An O atom (bonded to 1 In, 1 Ga and 1 Zn; 3.08 Å from the defect) at interstitial H (charge -1; as H on metal; nearest metals In at 1.9 Å, In at 1.9 Å, Ga at 3.2 Å, Ga at 3.2 Å and Zn at 3.3 Å) in low-density non-crystalline InGaZnO4 (mass density 4.75 g/cm³) was studied in r²SCAN (remark: not checked against measurements; a learned potential made the glass; usually not the lowest form at this charge; includes a lasting rearrangement of the glass; without the cell's charged background, about 0.2 eV higher per unit of positive charge; with the core hole its sign may differ), where its initial-state O 1s core-level binding energy shift relative to the O average in the defect-free film equals -0.21 eV and its O 1s binding energy shift in the initial-state approximation, relative to the same atom without the defect equals 0.02 eV.